DFT results

## reaction [ScI3]2(g) → 2 ScI3(s)
rev-vdW-DF2 results
remark: this method missed its lab check, putting depositions too far uphill
reaction energy (electronic): -2.71 eV
Gibbs free energy change at 200 °C for gaseous reactants and products each at 1 bar: -1.58 eV
Gibbs free energy change at 300 °C for gaseous reactants and products each at 1 bar: -1.35 eV
Gibbs free energy change at 400 °C for gaseous reactants and products each at 1 bar: -1.13 eV

## wurtzite gallium nitride, H_i, charge -1, no free-carrier scattering, 1e20 defects/cm³, averaged over directions
PBEsol (partly with r²SCAN force constants) + T-matrix and Boltzmann transport results
remark: the same calculation in r2SCAN missed its lab check on dopants that give free carriers; the defect's scattering is probably a little low
decrease in the lattice contribution to the thermal conductivity at 300 K: 33 %
added lattice thermal resistivity Δ(1/κ_L) at 300 K: 2.2 m K/kW

## gas-phase dissociative electron attachment e⁻ + Zn(NMe2)2 → Zn(NMe2) + NMe2⁻
B2GP-PLYP-D3(BJ)//ωB97X-D3(BJ) results
remark: not checked against measurements
thermochemical onset at 0 K: 2.52 eV

## bare RuAl(110), C atom (bonded to 2 H, N and C; C-N 1.43 Å, C-C 1.51 Å) of intact adsorbed SiH3(NEt2), coverage 1.00 per nm²
RPBE ΔSCF on r²SCAN+rVV10 geometries results
remark: its lab check passed, but had no case like this; at best metastable, as a reacted form is lower
carbon 1s electron binding energy below the Fermi level after calibration against a single experimental peak: 285.36 eV

## indium-doped wurtzite AlN (16.7% of cation sites), (0001) film at 0% biaxial strain, one quasi-random Al40In8N48 cell, uniform polarization reversal through the layered hexagonal structure
r2SCAN results
remark: not checked against measurements
energy barrier to polarisation reversal, ΔE_b: 509.8 meV per formula unit
energy difference between the reversed and initial states at fixed dopant positions: 0.3 meV per formula unit
P_s = ΔP/2 along the c axis: 130.1 μC cm⁻²

## monoclinic P21/c HfO2 with 6.25% cation-site Al doping and 1.56% of O sites vacant for charge compensation, clamped to the polar phase's (001) plane at -2% biaxial strain, in its own lowest orientation, one quasi-random Hf30Al2O63 cell
PBEsol results
remark: not checked against measurements
average low-frequency dielectric constant at constant strain: 18.1
strain-clamped static relative permittivity normal to the film, longest cell axis out of plane and unique twofold axis in plane: 16.0
mean electronic dielectric constant: 4.89
smallest principal component of the clamped static dielectric tensor: 15.0
intermediate principal component of the static permittivity tensor (clamped): 18.8
highest principal static relative permittivity at constant strain: 20.4

## Sr-site-substituted SrTiO3 in the perovskite structure (1 Ba per 4 f.u.), (001) film at -1% biaxial strain, space group P4mm, pseudocubic axes a ≤ b
r²SCAN+rVV10 results
remark: not checked against measurements; for one orientation of the dopants; omits the quantum motion that keeps real SrTiO3 non-polar; includes local shifts around the defects
average Ti polar off-centering along a: 0.000 Å
b component of the average Ti polar displacement: 0.000 Å
mean Ti polar displacement along the c axis: 0.112 Å

## a-InGaZnO4 model prepared by cooling at 3 K/ps, Zn atom (bonded to 4 O; 3.54 Å from the defect) at interstitial H (charge +1; as a hydroxyl; nearest metals Zn at 2.6 Å, Ga at 2.6 Å, Zn at 2.7 Å, In at 2.8 Å and In at 3.2 Å)
LAK on r²SCAN geometries results
remark: such values missed their lab check; a learned potential made the glass; includes a lasting rearrangement of the glass
⁶⁷Zn quadrupolar coupling constant C_Q: -13.1 MHz

## reaction 3 IrCp(CO)2(g) + 10 SiH3Cl(g) → Ir3Si5(s) + 3 CpH(g) + 5 SiCl2(g) + 6 CO(g) + 27/2 H2(g)
r²SCAN+rVV10//rev-vdW-DF2 results
remark: this method missed its lab check, putting depositions too far uphill
reaction energy (electronic): 6.02 eV
Gibbs free energy change at 200 °C for gaseous reactants and products each at 1 bar: -3.36 eV
Gibbs free energy change at 300 °C for gaseous reactants and products each at 1 bar: -5.13 eV
Gibbs free energy change at 400 °C for gaseous reactants and products each at 1 bar: -6.91 eV

## removal of one bromine atom from an isolated SiOBr2 molecule to leave SiOBr
CCSD(T)//ωB97X-D3(BJ) results
remark: not checked against measurements
dissociation energy at 0 K: 3.51 eV

## splitting of the germanium–hydrogen bond of Ge(SiH3)F2–H (a cluster mimicking SiGe) by the HF2⁻ anion in water, 3 further explicit waters, etchant at 1 mol/L, associative path
ωB97M-V/SMD//B3LYP-D4 results
remark: this method missed its lab check; no saddle was found, so a constrained structure stands in for it
E_el(TS1, Ge-F formation) − E_el(separated reactants): -40.8 kJ/mol

## (2×2)-O/Ru(0001) with 1/4 ML of O at hcp sites, reaction RuCp2 → C10H9Ru* + H* (dissociative adsorption), 1.01 nm² cell
RPBE//r²SCAN+rVV10 results
remark: r2SCAN+rVV10 missed its lab check on barriers
activation barrier from the adsorbed state: 0.61 eV
saddle-point energy relative to the separated reactants: 1.13 eV
reverse activation barrier E_a(rev): 0.11 eV
max(E_j − E_i) over all states i and later states j of the reaction path: 1.13 eV